DFT results

* orthorhombic TiSi2 (No. 63), self-supporting film (orientation (001), thickness 1.07 nm), 6 atomic layers thick, [100] transport at 300 K, states projected onto atom-centered spheres: r2SCAN share of the ballistic conductance (layer 1 from the top, Ti/Si) 18.5 %, share of the ballistic conductance (layer 2 from the top, Ti/Si) 15.3 %, share of the ballistic conductance (layer 3 from the top, Ti/Si) 16.2 %
* OsSi (Pm-3m), free-standing 3.95 nm thick (110) film, 19 atomic layers, 300 K, current along [001], by projection on atomic spheres: r2SCAN share of the ballistic conductance (layer 1 from the top, Os/Si) 13.1 %, share of the ballistic conductance (layer 2 from the top, Os/Si) 5.7 %, share of the ballistic conductance (layer 3 from the top, Os/Si) 5.0 %, share of the ballistic conductance (layer 4 from the top, Os/Si) 4.0 %, share of the ballistic conductance (layer 5 from the top, Os/Si) 3.9 %, share of the ballistic conductance (layer 6 from the top, Os/Si) 4.1 %
* cubic Ta (No. 229), freestanding [111]-oriented nanowire, 1.97 nm in diameter,, resolved by projection on spheres around the atoms, axial current, 300 K, 48 atoms in the 1D unit cell: r2SCAN (remark: its moments are unsure; another spin state competes; the k-mesh may miscount a channel) share of the ballistic conductance (on the undercoordinated atoms) 49.0 %
* tetragonal NbAs (No. 109), self-supporting film (orientation (001), thickness 2.95 nm), thickness: 20 atomic layers, faces: nonequivalent, top termination: Nb, top-face adsorbate: H (ordered, 8.3 atoms/nm²), T: 300 K, current: in-plane <100> axis of lower conductance, projection: atomic spheres: r2SCAN (remark: magnetic here, unlike the bulk, perhaps spuriously; its moments are unsure; functionals differ widely on its moments; not relaxed again in its lowest spin state; another spin state competes) share of the ballistic conductance (on the adsorbed H) 0.1 %, share of the ballistic conductance (layer 1 from the top, Nb) 18.8 %, share of the ballistic conductance (layer 2 from the top, As) 1.4 %, share of the ballistic conductance (layer 3 from the top, Nb) 9.2 %, share of the ballistic conductance (layer 4 from the top, As) 0.8 %, share of the ballistic conductance (layer 5 from the top, Nb) 5.7 %
* cubic ScAl (No. 221), freestanding [100]-oriented nanowire, 1.32 nm in diameter,, 24 atoms/cell, cell formula Al12Sc12, 300 K, I ∥ wire axis, site-projected within atomic spheres: r2SCAN (remark: magnetic here, unlike the bulk, perhaps spuriously) share of the ballistic conductance (on the undercoordinated atoms) 73.0 %
* trigonal Cu2Al3 (No. 164), self-supporting film (orientation (0001), thickness 2 nm), 20-atomic-layer slab, Al-terminated on both sides, unrelaxed spacing of 0.95 Å to the subsurface Cu layer, T = 300 K, transport along [11-20], projected onto atomic spheres: r2SCAN (remark: magnetic here, unlike the bulk, perhaps spuriously; another spin state competes) share of the ballistic conductance (layer 7 from the top, Cu) 7.2 %, share of the ballistic conductance (layer 8 from the top, Al) 2.1 %, share of the ballistic conductance (layer 9 from the top, Cu) 6.8 %, share of the ballistic conductance (layer 10 from the top, Al) 2.7 %
* tetragonal Os2Al3 (No. 139), self-supporting film (orientation (101), thickness 1.27 nm), 21 atomic planes thick, aluminum outermost on each side, initially 0.59 Å from the aluminum plane beneath, conduction along [010] at 300 K, decomposed by atomic-sphere weights: r2SCAN (remark: magnetic here, unlike the bulk, perhaps spuriously; functionals differ widely on its moments) share of the ballistic conductance (layer 19 from the top, Os) 14.1 %, share of the ballistic conductance (layer 20 from the top, Al) 1.7 %, share of the ballistic conductance (layer 21 from the top, Al) 0.9 %
* MoP (P-6m2), free-standing 1.13 nm thick (11-20) film, 7 atomic layers, with 5.6 Cl atoms/nm² adsorbed in an ordered layer on the top face, 300 K, current along [0001], by projection on atomic spheres: r2SCAN (remark: magnetic here, unlike the bulk, perhaps spuriously; functionals differ widely on its moments; the adsorbed atoms are so close that they probably repel and overlap) share of the ballistic conductance (layer 6 from the top, Mo/P) 13.2 %, share of the ballistic conductance (layer 7 from the top, Mo/P) 18.3 %
* trigonal Pt2Al3 (No. 164), freestanding [2-1-10]-oriented nanowire, 0.76 nm in diameter,, 12 atoms/cell, cell formula Al7Pt5, 300 K, I ∥ wire axis, site-projected within atomic spheres: r2SCAN (remark: very sensitive to the Fermi level) share of the ballistic conductance (on the undercoordinated atoms) 85.0 %
* Cu3Al (Pmmn), free-standing 1.26 nm thick (100) film, with the a axis shorter than b, 6 atomic layers, 300 K, current along [001], by projection on atomic spheres: r2SCAN share of the ballistic conductance (layer 1 from the top, Al/Cu) 17.9 %, share of the ballistic conductance (layer 2 from the top, Al/Cu) 16.7 %, share of the ballistic conductance (layer 3 from the top, Al/Cu) 15.5 %
* Ni2Al3 (P-3m1), free-standing 2.84 nm thick (10-10) film, 25 atomic layers, both faces Al-terminated, 300 K, current along [1-210], by projection on atomic spheres: r2SCAN share of the ballistic conductance (layer 7 from the top, Al) 0.6 %, share of the ballistic conductance (layer 8 from the top, Al/Ni) 6.4 %, share of the ballistic conductance (layer 9 from the top, Al/Ni) 5.9 %, share of the ballistic conductance (layer 10 from the top, Al) 0.6 %, share of the ballistic conductance (layer 11 from the top, Al/Ni) 5.9 %, share of the ballistic conductance (layer 12 from the top, Al/Ni) 6.3 %
* cubic ZrN (No. 225), self-supporting film (orientation (100), thickness 2.98 nm), 13 atomic layers thick, [011] transport at 300 K, states projected onto atom-centered spheres: r2SCAN share of the ballistic conductance (layer 7 from the top, Zr/N) 7.8 %
* orthorhombic IrSi (No. 62), self-supporting film (orientation (001), thickness 3.14 nm), 40-atomic-layer slab, Si-terminated on both sides, unrelaxed spacing of 0.89 Å to the subsurface Ir layer, T = 300 K, transport along [010], projected onto atomic spheres: r2SCAN share of the ballistic conductance (layer 1 from the top, Si) 1.1 %, share of the ballistic conductance (layer 2 from the top, Ir) 3.7 %, share of the ballistic conductance (layer 3 from the top, Ir) 7.1 %, share of the ballistic conductance (layer 4 from the top, Si) 0.6 %, share of the ballistic conductance (layer 5 from the top, Si) 0.5 %, share of the ballistic conductance (layer 6 from the top, Ir) 3.4 %
* cubic CoSi2 (No. 225), self-supporting film (orientation (100), thickness 1.24 nm), thickness 9 atomic layers, two Si-terminated surfaces, plus an ordered top-side O adlayer, areal density 7.1 at./nm², T = 300 K, I ∥ [011], resolved by atomic-sphere weights: r2SCAN (remark: magnetic here, unlike the bulk, perhaps spuriously) share of the ballistic conductance (on the adsorbed O) 1.6 %, share of the ballistic conductance (layer 1 from the top, Si) 4.7 %, share of the ballistic conductance (layer 2 from the top, Co) 10.5 %, share of the ballistic conductance (layer 3 from the top, Si) 3.3 %, share of the ballistic conductance (layer 4 from the top, Co) 11.4 %, share of the ballistic conductance (layer 5 from the top, Si) 4.5 %
* hexagonal Ru (No. 194), self-supporting film (orientation (0001), thickness 2.99 nm), slab of 14 atomic layers, ordered F adlayer (7.9 atoms/nm²) on the top surface, 300 K, transport along [11-20], projected onto atomic spheres: r2SCAN share of the ballistic conductance (on the adsorbed F) 0.4 %, share of the ballistic conductance (layer 1 from the top) 8.5 %, share of the ballistic conductance (layer 2 from the top) 5.4 %, share of the ballistic conductance (layer 3 from the top) 6.7 %, share of the ballistic conductance (layer 4 from the top) 7.0 %, share of the ballistic conductance (layer 5 from the top) 6.8 %
* PdSi (Pnma), free-standing 0.64 nm diameter [100] nanowire, 12 atoms per repeat, as Pd6Si6, 300 K, current along the wire, by projection on atomic spheres: r2SCAN (remark: gapped, so only thermal carriers conduct and the value is very unsure) share of the ballistic conductance (on the undercoordinated atoms) 95.0 %